Simulation summary

Q: What does r2SCAN+U give for Rb3Mn2PaO8 in C2?
A: The other spins edge below the valence band top is 1.65 eV and the other spins edge above the conduction band bottom is 1.39 eV.

Q: What does r2SCAN+U give for Na3Li3Ti2F12 in No. 2?
A: The other spins edge below the valence band top is 4.56 eV and the other spins edge above the conduction band bottom is 0.65 eV.

Q: What does r2SCAN+U give for Sr2MnSbO6 in No. 87?
A: The other spins edge below the valence band top is 1.21 eV and the other spins edge above the conduction band bottom is 1.35 eV.

Task: estimate the r2SCAN+rVV10 result for C12H24MnN6O8 in No. 2.
Answer: other spins edge below the valence band top 1.43 eV and other spins edge above the conduction band bottom 0.04 eV

Q: What does r2SCAN+U give for SrTiVO5 in No. 15?
A: The other spins edge below the valence band top is 2.58 eV and the other spins edge above the conduction band bottom is 0.45 eV.

Q: What does r2SCAN+rVV10 give for Ce3Au3Sb4 in No. 220?
A: The other spins edge below the valence band top is 0.04 eV and the other spins edge above the conduction band bottom is 0.06 eV.

Q: What does r²SCAN give for BaAm(PO4)2 in No. 15?
A: The other spins edge below the valence band top is 0.48 eV and the other spins edge above the conduction band bottom is 2.08 eV.

Task: estimate the r2SCAN+U result for CaCd2NpO6 in No. 146.
Answer: other spins edge below the valence band top 0.02 eV and other spins edge above the conduction band bottom 0.14 eV

Task: estimate the r2SCAN+U result for V3Mo(PO4)6 in P1.
Answer: other spins edge below the valence band top 1.27 eV and other spins edge above the conduction band bottom 0.19 eV

Task: estimate the r2SCAN+U result for RbSrNpCl6 in No. 163.
Answer: other spins edge below the valence band top 2.29 eV and other spins edge above the conduction band bottom 0.84 eV

Q: What does r2SCAN+U give for Sr(VO)2(PO4)2·4H2O in No. 9?
A: The other spins edge below the valence band top is 1.43 eV and the other spins edge above the conduction band bottom is 0.74 eV.

Q: What does r²SCAN give for Ba6Co25S27 in No. 2?
A: The other spins edge below the valence band top is 0.06 eV and the other spins edge above the conduction band bottom is 0.04 eV.